Simulation summary

r2SCAN gives ScNi2RuC (P4/mmm) an electric field gradient (EFG) V_zz at carbon nuclei of -0.78 ×10²¹ V/m² and a C-site field-gradient asymmetry parameter of 0.00.
r2SCAN predicts that Zn4Ga2Al (R-3m) has an electric field gradient (EFG) V_zz at gallium nuclei of -1.45 ×10²¹ V/m², a Ga-site field-gradient asymmetry parameter of 0.00, a Ga quadrupolar coupling constant C_Q (absolute value) of 5.98 MHz, a maximum gallium nuclear quadrupole resonance (NQR) frequency of 2.99 MHz, an electric field gradient (EFG) V_zz at aluminum nuclei of 0.59 ×10²¹ V/m² and an Al-site field-gradient asymmetry parameter of 0.00.